Simulation summary

According to HSE, HfTiI8 (P2, no. 3) has a theoretical minimum vertical band gap of 1.991 eV.